First-principles data

1. bare W(110), reaction Hf(NMe2)4 → C8H23HfN4* + H* (by C-H scission; Hf(NMe2)4 = tetrakis(dimethylamido)hafnium) at a full inhibitor layer of aniline (bound by aniline → C6H6N* + ½ H2; 2.0 per nm²), 1.48 nm² cell: r2SCAN+rVV10 Bader charge of the reacting W atom at the transition state 0.20 e, Bader charge of the reacting C atom at the transition state 0.23 e, Bader charge of the reacting H atom at the transition state -0.20 e